Task: estimate the r2SCAN+rVV10 shifted to the HSE06 gap result for diphosphorus pentasulfide in C2/c, No. 15.
Answer: computed E<sub>onset</sub> − E<sub>g</sub> 0.18 eV, direct optical absorption onset E<sub>onset</sub> at 10 μm⁻¹ 3.03 eV, coefficient of direct absorption for 589 nm light 0.00 per μm and ideal solar cell efficiency η (thickness L = 0.5 μm, direct absorption) 8.9 %